SiO₂/4H-SiC structure (polar faces) after nitridation, C atom (bonded to 1 H at 1.09 Å and 3 Si at 1.99 to 2.02 Å; 2.9 Å from the defect's centre; 0.9 Å into the amorphous SiO2 from the interface at the Si face (0001) of 4H-SiC) at interstitial H (charge -1; 0.7 Å into the amorphous SiO2 from the interface at the Si face (0001) of 4H-SiC) in a stack | HSE06 (remark: one small model of the interface) | net charge on C from ground-state IAO population analysis: -0.87 e